{"formula": "YCu5Te", "sg": "P4/mmm", "xc": "r²SCAN", "density [g/cm³]": 7.252, "lattice constant a [Å]": 3.958, "lattice constant c [Å]": 7.806, "mean distance from the Cu site to its first shell of neighbours [Å]": 2.806}
{"formula": "potassium aluminate", "sg": "Pna21", "xc": "HSE06", "density [g/cm³]": 2.780, "mean distance to the nearest neighbour [Å]": 2.002, "lattice constant a [Å]": 5.531, "lattice constant b [Å]": 7.683, "lattice constant c [Å]": 5.514, "mean distance from the K site to its 4 nearest neighbours [Å]": 2.745}
{"formula": "LaAl2GaN4", "sg": "Pmm2", "xc": "r²SCAN", "density [g/cm³]": 5.143, "mean distance to the nearest neighbour [Å]": 1.980, "lattice constant a [Å]": 3.308, "lattice constant b [Å]": 6.872, "lattice constant c [Å]": 4.525, "mean distance from the La site to its 4 nearest neighbours [Å]": 2.367}
{"formula": "Ca2ZnY", "sg": "P4mm", "xc": "r²SCAN", "density [g/cm³]": 3.075, "mean distance to the nearest neighbour [Å]": 3.233, "lattice constant a [Å]": 3.652, "lattice constant c [Å]": 9.492, "mean distance from the Zn site to its 12 nearest neighbours [Å]": 3.296}
{"formula": "Cs2CuCl", "sg": "Cmcm", "xc": "r²SCAN", "density [g/cm³]": 3.587, "mean distance to the nearest neighbour [Å]": 3.184, "lattice constant a [Å]": 5.169, "lattice constant b [Å]": 28.08, "lattice constant c [Å]": 4.655, "mean distance from the Cu site to its 2 nearest neighbours [Å]": 2.423}
{"formula": "Au6Bi3Te2Se", "sg": "Cm", "xc": "PBEsol", "density [g/cm³]": 12.49, "mean distance to the nearest neighbour [Å]": 2.743, "lattice constant a [Å]": 7.205, "lattice constant b [Å]": 12.50, "lattice constant c [Å]": 6.770, "β of the conventional cell [°]": 110.9}
{"formula": "Hf2Zr2Se5Te3", "sg": "Pm", "xc": "r2SCAN+D3(BJ)", "density [g/cm³]": 6.587, "mean distance to the nearest neighbour [Å]": 2.725, "lattice constant a [Å]": 6.505, "lattice constant b [Å]": 3.834, "lattice constant c [Å]": 13.32, "β of the conventional cell [°]": 91.50}
{"formula": "rock-salt CsF", "sg": "Fm-3m", "case": "+1.5% biaxial strain in the (001) plane", "xc": "r²SCAN", "density [g/cm³]": 4.535, "mean distance to the nearest neighbour [Å]": 2.985, "shortest distance from F to its first shell of neighbours [Å]": 2.985, "longest distance from F to its first shell of neighbours [Å]": 3.052, "strain normal to the (001) plane [%]": -0.723, "observed": "unstrained CsF (Fm-3m): density 4.64 g/cm³ (single crystal)"}
{"formula": "TiCr5Se6", "sg": "P-31m", "xc": "PBEsol", "remark": "doubtful", "density [g/cm³]": 6.329, "mean distance to the nearest neighbour [Å]": 2.565, "lattice constant a [Å]": 6.326, "lattice constant c [Å]": 5.919, "mean distance from Ti to its 6 nearest neighbours [Å]": 2.609, "mean distance from Cr to its 6 nearest neighbours [Å]": 2.570}
{"formula": "NaInTe2", "sg": "R-3m", "xc": "PBEsol", "density [g/cm³]": 5.500, "mean distance to the nearest neighbour [Å]": 3.040, "lattice constant a [Å]": 4.256, "lattice constant c [Å]": 22.69, "mean distance from the Te site to its 6 nearest neighbours [Å]": 3.105}
{"formula": "CdHg2S3", "sg": "P3m1", "xc": "r²SCAN", "density [g/cm³]": 6.537, "mean distance to the nearest neighbour [Å]": 2.557, "lattice constant a [Å]": 4.183, "lattice constant c [Å]": 10.22, "mean distance from the S site to its 4 nearest neighbours [Å]": 2.560}
{"formula": "CdNi2Ga", "sg": "P4/mmm", "xc": "r²SCAN", "density [g/cm³]": 9.338, "mean distance to the nearest neighbour [Å]": 2.525, "lattice constant a [Å]": 2.866, "lattice constant c [Å]": 6.483, "mean distance from the Cd site to its 14 nearest neighbours [Å]": 2.857}
{"formula": "Li2H6S3O", "sg": "Cm", "xc": "HSE06+D3", "density [g/cm³]": 1.318, "mean distance to the nearest neighbour [Å]": 1.380, "lattice constant a [Å]": 8.581, "lattice constant b [Å]": 9.753, "lattice constant c [Å]": 4.161, "β of the conventional cell [°]": 107.0}
{"formula": "Ag3Y6Al2In", "sg": "Immm", "xc": "r²SCAN", "density [g/cm³]": 5.784, "mean distance to the nearest neighbour [Å]": 3.142, "lattice constant a [Å]": 5.182, "lattice constant b [Å]": 7.320, "lattice constant c [Å]": 15.53, "mean distance from the Ag site to its 8 nearest neighbours [Å]": 3.171}
{"formula": "PbSi4C3Ge2", "sg": "Cm", "xc": "r²SCAN", "density [g/cm³]": 5.425, "mean distance to the nearest neighbour [Å]": 2.023, "lattice constant a [Å]": 11.32, "lattice constant b [Å]": 3.505, "lattice constant c [Å]": 8.725, "β of the conventional cell [°]": 117.7}
{"formula": "Au3Al2RhS6", "sg": "C2/m", "xc": "r²SCAN", "density [g/cm³]": 6.805, "mean distance to the nearest neighbour [Å]": 2.322, "lattice constant a [Å]": 6.107, "lattice constant b [Å]": 10.59, "lattice constant c [Å]": 7.390, "β of the conventional cell [°]": 106.3}
{"formula": "CsCd4P2As", "sg": "P4/mmm", "xc": "r²SCAN", "density [g/cm³]": 5.521, "mean distance to the nearest neighbour [Å]": 2.814, "lattice constant a [Å]": 4.470, "lattice constant c [Å]": 10.83, "mean distance from the Cd site to its 4 nearest neighbours [Å]": 2.745}
{"formula": "Ca2Ga4Se3S5", "sg": "Pm", "xc": "r²SCAN", "density [g/cm³]": 3.829, "mean distance to the nearest neighbour [Å]": 2.412, "lattice constant a [Å]": 5.947, "lattice constant b [Å]": 10.39, "lattice constant c [Å]": 6.055, "β of the conventional cell [°]": 118.8}
{"formula": "MgCd3As8", "sg": "C222", "xc": "r²SCAN", "density [g/cm³]": 5.291, "mean distance to the nearest neighbour [Å]": 2.532, "lattice constant a [Å]": 11.31, "lattice constant b [Å]": 11.39, "lattice constant c [Å]": 4.682, "mean distance from Cd to its 4 nearest neighbours [Å]": 2.720}
{"formula": "Sn2ZnN", "sg": "P63/mmc", "xc": "r²SCAN", "density [g/cm³]": 7.355, "mean distance to the nearest neighbour [Å]": 2.549, "lattice constant a [Å]": 3.409, "lattice constant c [Å]": 14.21, "mean distance from the Sn site to its 3 nearest neighbours [Å]": 2.435}
{"formula": "Mo3Ni", "sg": "Pm-3n", "xc": "r²SCAN", "density [g/cm³]": 10.05, "mean distance to the nearest neighbour [Å]": 2.500, "lattice constant a [Å]": 4.857, "mean distance from the Mo site to its 14 nearest neighbours [Å]": 2.822}
{"formula": "orthorhombic B19 nickel titanium", "xc": "r²SCAN", "density [g/cm³]": 6.643, "mean distance to the nearest neighbour [Å]": 2.524, "lattice constant a [Å]": 4.133, "lattice constant b [Å]": 2.799, "lattice constant c [Å]": 4.604, "mean distance from the Ni site to its 12 nearest neighbours [Å]": 2.651, "observed": "TiNi (β, Pm-3m): density 6.5 g/cm³"}
{"formula": "Hg2Cd2S3Te", "sg": "R3m", "xc": "r²SCAN", "density [g/cm³]": 6.323, "mean distance to the nearest neighbour [Å]": 2.582, "lattice constant a [Å]": 4.285, "lattice constant c [Å]": 42.10, "mean distance from the Hg site to its 4 nearest neighbours [Å]": 2.688}
{"formula": "LaCo5Al2", "sg": "I4/mmm", "xc": "r²SCAN", "density [g/cm³]": 7.538, "mean distance to the nearest neighbour [Å]": 2.515, "lattice constant a [Å]": 4.088, "lattice constant c [Å]": 12.85, "mean distance from the Co site to its first shell of neighbours [Å]": 2.722}
{"formula": "TiMo7", "sg": "Cmmm", "xc": "r²SCAN", "density [g/cm³]": 9.580, "mean distance to the nearest neighbour [Å]": 2.716, "lattice constant a [Å]": 6.302, "lattice constant b [Å]": 8.890, "lattice constant c [Å]": 4.452, "mean distance from the Ti site to its 8 nearest neighbours [Å]": 2.728}
{"formula": "BaPb4SnS6", "sg": "C2/m", "xc": "HSE06", "density [g/cm³]": 6.456, "mean distance to the nearest neighbour [Å]": 2.919, "lattice constant a [Å]": 7.420, "lattice constant b [Å]": 12.73, "lattice constant c [Å]": 7.362, "β of the conventional cell [°]": 109.2}
{"formula": "In2LuAlSe2S4", "sg": "P1", "xc": "r²SCAN", "density [g/cm³]": 5.314, "mean distance to the nearest neighbour [Å]": 2.502, "lattice constant a [Å]": 6.543, "lattice constant b [Å]": 6.607, "lattice constant c [Å]": 6.934, "mean distance from S to its 4 nearest neighbours [Å]": 2.626}
{"formula": "Na2Li2Zn2Se3S", "sg": "Cm", "xc": "PBEsol", "density [g/cm³]": 3.842, "mean distance to the nearest neighbour [Å]": 2.527, "lattice constant a [Å]": 15.60, "lattice constant b [Å]": 4.057, "lattice constant c [Å]": 7.027, "β of the conventional cell [°]": 116.7}
{"formula": "Mg4InNbO8", "sg": "F-43m", "xc": "r²SCAN", "density [g/cm³]": 4.509, "mean distance to the nearest neighbour [Å]": 1.963, "lattice constant a [Å]": 8.608, "mean distance from the In site to its 4 nearest neighbours [Å]": 2.032}
{"formula": "Hf3TiCN3", "sg": "Immm", "xc": "r²SCAN", "density [g/cm³]": 11.65, "mean distance to the nearest neighbour [Å]": 2.230, "lattice constant a [Å]": 4.467, "lattice constant b [Å]": 4.505, "lattice constant c [Å]": 9.030, "mean distance from the Ti site to its 6 nearest neighbours [Å]": 2.249}
{"formula": "CdCu4", "sg": "I4/m", "xc": "r²SCAN", "density [g/cm³]": 9.278, "mean distance to the nearest neighbour [Å]": 2.540, "lattice constant a [Å]": 5.918, "lattice constant c [Å]": 3.747, "mean distance from the Cd site to its 12 nearest neighbours [Å]": 2.671}
{"formula": "CuAg4Sn", "sg": "C2/m", "xc": "r²SCAN", "density [g/cm³]": 9.788, "mean distance to the nearest neighbour [Å]": 2.720, "lattice constant a [Å]": 9.444, "lattice constant b [Å]": 4.438, "lattice constant c [Å]": 5.655, "β of the conventional cell [°]": 118.5}